First-principles data

According to MACE-MPA-0 (machine-learned potential), Ga3Ni2Ru (space group #123) has a frequency of the lowest Γ-point optical mode (negative values denote imaginary frequencies) of 83.87 cm⁻¹.

At the GGA-PBEsol level, Ga5HfMg2 (space group #139) shows a frequency of the lowest Γ-point optical mode (negative values denote imaginary frequencies) of 82.50 cm⁻¹.

According to DFT-LDA, HgSe2Sn (space group #160) has a frequency of the lowest Γ-point optical mode (negative values denote imaginary frequencies) of 26.65 cm⁻¹.

At the PET-OMAD-S (machine-learned potential) level, B3N2P (space group I-4m2) shows a frequency of the lowest Γ-point optical mode (negative values denote imaginary frequencies) of 357.1 cm⁻¹.

According to WC, AuInSb (space group #216) has a frequency of the lowest Γ-point optical mode (negative values denote imaginary frequencies) of 97.70 cm⁻¹.

According to MACE-MPA-0 (machine-learned potential), HfNi2As2 (space group P-3m1) has a frequency of the lowest Γ-point optical mode (negative values denote imaginary frequencies) of 80.08 cm⁻¹.

According to SevenNet-l3i5 (machine-learned potential), Se5SiY5 (space group #12) has a frequency of the lowest Γ-point optical mode (negative values denote imaginary frequencies) of 59.79 cm⁻¹.

At the GGA-PBEsol level, Pt4Cu5 (space group I4/mmm) shows a frequency of the lowest Γ-point optical mode (negative values denote imaginary frequencies) of 95.12 cm⁻¹.

According to PET-OMAD-S (machine-learned potential), CuPd2Ta (space group #139) has a frequency of the lowest Γ-point optical mode (negative values denote imaginary frequencies) of 134.4 cm⁻¹.

At the MACE-MPA-0 (machine-learned potential) level, Ti2TaMo2 (space group R-3m) shows a frequency of the lowest Γ-point optical mode (negative values denote imaginary frequencies) of 134.0 cm⁻¹.

At the rigid-ion Morse (force field) level, NiO3Si (space group #15) shows a frequency of the lowest Γ-point optical mode (negative values denote imaginary frequencies) of 102.0 cm⁻¹.

At the PET-OMat-S (machine-learned potential) level, Ba6NiPt (space group #163) shows a frequency of the lowest Γ-point optical mode (negative values denote imaginary frequencies) of 22.65 cm⁻¹.